DFT (r2SCAN) run on Sc5ZrPt6 (Immm, no. 71) finished: unscreened intraband plasma energy = 6.09 eV, unscreened plasma energy (minimum over polarisation directions) = 5.67 eV, lowest plasmon frequency = 2.58 eV, width of the transparent window on the high-energy side of the plasmon = 0.00 eV, plasmonic quality factor −ε1/ε2 at 633 nm = 0.78, solar absorptivity of the opaque material = 36 %
DFT (r2SCAN) run on Ca4Pt3Au (Pmm2, no. 25) finished: unscreened intraband plasma energy = 3.75 eV, unscreened plasma energy (minimum over polarisation directions) = 2.70 eV, lowest plasmon frequency = 9.20 eV, solar absorptivity of the opaque material = 51 %, visible light transmittance of a 10 nm film = 27 %, hyperbolic window width = 0.04 eV
DFT (r2SCAN) run on BaMg4Ga2 (Cmmm, no. 65) finished: unscreened intraband plasma energy = 4.93 eV, unscreened plasma energy (minimum over polarisation directions) = 4.73 eV, lowest plasmon frequency = 11.03 eV, plasmonic quality factor −ε1/ε2 at 633 nm = 0.37, solar absorptivity of the opaque material = 35 %, visible light transmittance of a 10 nm film = 24 %
DFT (r2SCAN) run on La4MgNi (F-43m, no. 216) finished: unscreened intraband plasma energy = 1.41 eV, lowest plasmon frequency = 9.94 eV, plasmonic quality factor −ε1/ε2 at 633 nm = 0.66, solar absorptivity of the opaque material = 33 %, visible light transmittance of a 10 nm film = 25 %, average imaginary part of the interband relative permittivity (800–2500 nm) = 58
DFT (r2SCAN) run on AgMnOTe (P4/nmm, no. 129) finished: unscreened intraband plasma energy = 3.61 eV, unscreened plasma energy (minimum over polarisation directions) = 0.10 eV, lowest plasmon frequency = 1.91 eV, width of the transparent window on the high-energy side of the plasmon = 0.08 eV, solar absorptivity of the opaque material = 52 %, visible light transmittance of a 10 nm film = 75 %
r2SCAN+rVV10 run on ErBi (Fm-3m) finished: unscreened intraband plasma energy = 2.37 eV, lowest plasmon frequency = 13.15 eV, solar absorptivity of the opaque material = 58 %, visible light transmittance of a 10 nm film = 31 %, average imaginary part of the interband relative permittivity (800–2500 nm) = 9.1
r2SCAN+rVV10 run on YTe2 (P4/nmm, no. 129) finished: unscreened intraband plasma energy = 5.00 eV, unscreened plasma energy (minimum over polarisation directions) = 0.26 eV, lowest plasmon frequency = 16.41 eV, solar absorptivity of the opaque material = 53 %, visible light transmittance of a 10 nm film = 60 %, hyperbolic window width = 1.20 eV
DFT (r2SCAN) run on TaRh2Cu (Fm-3m, no. 225) finished: unscreened intraband plasma energy = 3.58 eV, lowest plasmon frequency = 14.38 eV, solar absorptivity of the opaque material = 43 %, visible light transmittance of a 10 nm film = 23 %, average imaginary part of the interband relative permittivity (800–2500 nm) = 43
DFT (r2SCAN) run on Pt4AgB (C2/c, no. 15) finished: unscreened intraband plasma energy = 4.49 eV, unscreened plasma energy (minimum over polarisation directions) = 4.02 eV, lowest plasmon frequency = 22.89 eV, plasmonic quality factor −ε1/ε2 at 633 nm = 0.44, solar absorptivity of the opaque material = 36 %, visible light transmittance of a 10 nm film = 27 %
DFT (r2SCAN) run on La4PdAl12 (Im-3m, no. 229) finished: unscreened intraband plasma energy = 2.99 eV, lowest plasmon frequency = 14.01 eV, plasmonic quality factor −ε1/ε2 at 633 nm = 0.06, solar absorptivity of the opaque material = 37 %, visible light transmittance of a 10 nm film = 15 %, average imaginary part of the interband relative permittivity (800–2500 nm) = 44
DFT (r2SCAN) run on Yb2AlSi2 (P4/mbm, no. 127) finished: unscreened intraband plasma energy = 2.66 eV, lowest plasmon frequency = 15.29 eV, solar absorptivity of the opaque material = 48 %, visible light transmittance of a 10 nm film = 29 %, hyperbolic window width = 0.00 eV, average imaginary part of the interband relative permittivity (800–2500 nm) = 31
DFT (r2SCAN) run on Sc2CuAl9 (P4/mmm) finished: unscreened intraband plasma energy = 4.76 eV, unscreened plasma energy (minimum over polarisation directions) = 3.66 eV, lowest plasmon frequency = 15.63 eV, plasmonic quality factor −ε1/ε2 at 633 nm = 0.34, solar absorptivity of the opaque material = 32 %, visible light transmittance of a 10 nm film = 12 %
DFT (r2SCAN) run on Ba2PdGe3 (Fmmm, no. 69) finished: unscreened intraband plasma energy = 2.55 eV, unscreened plasma energy (minimum over polarisation directions) = 1.46 eV, lowest plasmon frequency = 11.22 eV, solar absorptivity of the opaque material = 57 %, visible light transmittance of a 10 nm film = 43 %, hyperbolic window width = 0.00 eV
DFT (r2SCAN) run on La3RhPd2In2Sn (Amm2, no. 38) finished: unscreened intraband plasma energy = 3.08 eV, unscreened plasma energy (minimum over polarisation directions) = 3.00 eV, lowest plasmon frequency = 12.37 eV, solar absorptivity of the opaque material = 46 %, visible light transmittance of a 10 nm film = 28 %, hyperbolic window width = 0.00 eV
DFT (r2SCAN) run on Sr2Au4Ga3Si (P-4m2, no. 115) finished: unscreened intraband plasma energy = 4.87 eV, unscreened plasma energy (minimum over polarisation directions) = 2.34 eV, lowest plasmon frequency = 12.01 eV, plasmonic quality factor −ε1/ε2 at 633 nm = 0.64, solar absorptivity of the opaque material = 31 %, visible light transmittance of a 10 nm film = 27 %
DFT (r2SCAN) run on Sr2Ir3CuGa4 (P-4m2, no. 115) finished: unscreened intraband plasma energy = 4.00 eV, unscreened plasma energy (minimum over polarisation directions) = 3.14 eV, lowest plasmon frequency = 13.24 eV, plasmonic quality factor −ε1/ε2 at 633 nm = 0.30, solar absorptivity of the opaque material = 37 %, visible light transmittance of a 10 nm film = 27 %